Calculated properties

1. HCOOH* → HCO* + OH* on Rh(111): r2SCAN+rVV10//rev-vdW-DF2 (remark: the same calculation in rev-vdW-DF2 missed its lab check; the slab's lower magnetic state isn't used) forward activation barrier from the adsorbed reactant 0.45 eV, transition-state energy referenced to the vapor-phase reactant -0.48 eV
2. Li2AgSn2 (space group I41/amd), r2SCAN structure: DFT (r2SCAN) ⟨v_F⟩ 8.95 ×10⁵ m/s
3. second intermediate in the aqueous cleavage of the Si-N bond of Si(NHSiH3)F2-NHSiH3 (a cluster model of silicon nitride) by water, 3 further explicit waters, in pure water, associative path; at this point: adduct: B3LYP-D4/C-PCM distance between the central Si and the leaving N 1.729 angstrom, length of the new Si-O bond 1.712 angstrom, ∠(new ligand–central atom–leaving group) 119 °
4. diamond cubic elemental silicon (space group Fd-3m), complex of aluminum at a substitutional site and the oxygen interstitial, orthorhombic C_2v center, charge q = +1: DFT (r2SCAN) length of the O–Al bond at the defect center in a supercell of 64 lattice sites with single-k-point sampling 1.792 angstrom, net μ_spin 0 μ_B
5. amorphous HfO2 with 6.7 F per nm², ligand transfer F* + Hhfac → hfac* + HF, which hands hfac to a top Hf atom (originally bonded to 5 F and 1 O), 1.19 nm² cell: HSE06-D3(BJ)//r2SCAN+rVV10 (remark: r2SCAN+rVV10 missed its lab check on barriers; a higher saddle may lie on the way; a lower path may exist; one patch of a glass that a learned potential made; the barrier may be largely the molecule's release from another site; the surface is metastable, as it has a lower form) reaction barrier with respect to the adsorbed reactant 1.08 eV, energy of the TS referenced to the separated reactants -0.18 eV, reverse reaction barrier with the products still adsorbed 0.08 eV, overall barrier including desorption (largest rise from any state to a later one) 1.08 eV
6. amorphous InGaZnO4 generated with a cooling rate of 270 K/ps, In atom (bonded to 6 O at 2.05 to 2.54 Å), melt-quench model no. 4, without defects: DFT (r2SCAN) (remark: such values missed their lab check, which had only other elements; a learned potential made the glass) ¹¹⁵In nuclear quadrupole coupling constant (C_Q) 131 MHz, quadrupole asymmetry parameter η 0.63
7. gas-phase electron-impact dissociative ionization SnClI + e⁻ → Cl⁺ + SnI + 2e⁻: PBE0-D3(BJ)//ωB97X-D3(BJ) (remark: not checked against measurements) E_th (thermochemical, 0 K) 16.79 eV
8. a stack of MoS2, MoS2 and WS2 (bottom to top) in AbA BcB AbA stacking, sites lettered from the bottom, anions in capitals, strained to a common lattice: HSE06 on r2SCAN+rVV10 geometries (remark: not checked against measurements) computed energy band gap 1.52 eV